Calculated properties

VW4Ge3 (I4/mcm), on the lattice of VW4Si3
functional: GGA-PBEsol
density of states within about 0.4 eV of the Fermi level: 0.510 states/eV per atom

Be$_8$Ta$_3$Ti intermetallic (Fmmm)
functional: HISS
density of states within about 0.4 eV of the Fermi level: 0.249 states/eV per atom